Calculations on Sc$_2$BiTe(10$\bar{1}$2) surface (P6$_3$/mmc) with r²SCAN yield a work function of 3.03 eV.